{"compound": "(101)-oriented alpha-cristobalite SiO2 with 4.9 Q3 Si-OH surface sites per nm²", "system": "band of the Si-O stretch of OH bonded to Si (mixed with the motion of the slab's own bonds; bend of OH bonded to Si; the higher in wavenumber of 2 such; 4 modes per cell) at the reacting site after the step O-H* + MoCl5 → O-MoCl4* + HCl, cell area 1.6 nm²", "method": "DFT (PBEsol)", "remark": "the product may have lower forms", "mean internuclear distance r of the bonds taking part in the stretch [Å]": 1.628}